Computed values

ordered Li2S0.5Se0.5 (11-20) (R-3m), 4.2 Å film by DFT-LDA → ionization energy 5.39 eV
Li2MgZrO4 (100) (I-4m2), 10.5 Å film by r2SCAN meta-GGA → ionization energy 5.44 eV
V3ReS8, free-standing 2D crystal by DFT (PBE) → ionization energy 5.99 eV
HfSSe (P2/m), free-standing 2D crystal, 2 layers by optB88-vdW → ionization energy 6.10 eV
chalcopyrite CuAlTe2 (110), 10.8 Å film by DFT (PBE) → ionization energy 5.04 eV
ordered Mo0.75W0.25S2, free-standing 2D crystal by HSE06@PBE → ionization energy 6.00 eV
ordered Cd0.5Zn0.5Se (11-20) (R3m), 6.2 Å film by DFT (PBEsol) → ionization energy 5.66 eV
HfSiO4 (010) (Cmmm), 13.0 Å film by SCAN → ionization energy 7.59 eV
beta-HgS (110) (F-43m), 16.6 Å film by DFT (PBEsol) → ionization energy 5.54 eV; vs experiment: HgS (phase not stated): ionisation energy = 5.9 eV (photoelectric threshold)
Al7GaTe4Se4, sheet by PBE0@PBE (remark: doubtful) → ionization energy 5.90 eV
tetragonal TlSe (101) (I4/mcm), 5.4 Å film by PBE0@PBE → ionization energy 6.15 eV
Si3CSn2 (100) (Imm2), 11.2 Å film by AM05 → ionization energy 4.49 eV
GeTe (001) (Pnma), 6.4 Å film by DFT (PBE) → ionization energy 4.81 eV
Al2O3, film with its surfaces parallel to the (0001) planes, about 9 Å thick, with Sc for the outermost Al by DFT (PBEsol) → ionization energy 2.97 eV
wurtzite InSb (11-20) (P63mc), 9.4 Å film by DFT (PBE) → ionization energy 4.77 eV; vs experiment: InSb (F-43m): ionisation energy = 4.8 eV (photoemission threshold)
MgGeN2 (11-20) (P3m1), 9.6 Å film by vdW-DF-C09 → ionization energy 4.66 eV